wurtzite zinc(II) oxide in No. 186, vacancy–silver complex (V<sub>Zn</sub>–Ag<sub>Zn</sub>), charge 0, spin 1/2, about Cs symmetry, nucleus: Ag with 4 O at 1.89 to 2.29 Å, part of the defect, 4.58 Å from the atom with the most spin | DFT-HSE06 (remark: transition-metal guests' couplings missed their lab check) | ¹⁰⁷Ag HFC tensor eigenvalue with the smallest absolute value -0.18 MHz | ¹⁰⁷Ag A-tensor principal component (second largest in magnitude) -0.22 MHz | ¹⁰⁷Ag HFC tensor eigenvalue with the largest absolute value -0.36 MHz | core-polarisation contribution to the isotropic ¹⁰⁷Ag hyperfine constant -0.01 MHz